RuRh5Al6(001) surface (space group Immm), 6.3 Å film
functional: HSE
remark: doubtful
DOS within ~0.2 eV of EF: 0.240 states/eV per atom

MgZnO2 (space group P3m1), In substituting for Mg (site 2 of 3), 1 in 9
functional: mBJ
remark: doubtful
calculated largest energy gap near the Fermi level: 2.588 eV
measured: Mg0.5Zn0.5O (alloy): band gap = 4.5 eV (film, metastable solid solution)

ScTiNi (space group P-62m)
functional: SevenNet-0 (machine-learned potential)
elastic stiffness constant C44: 18.25 GPa
Voigt-Reuss-Hill Poisson ratio ν_VRH: 0.436
polycrystalline P-wave velocity: 5.087 km s⁻¹
vt (polycrystal): 1.718 km s⁻¹
Debye temperature ΘD from the average sound velocity: 226.9 K

Cu2CdPbTe4 (space group Fmm2)
functional: PET-OMat-S (machine-learned potential)
V/N: 31.9 Å^3/atom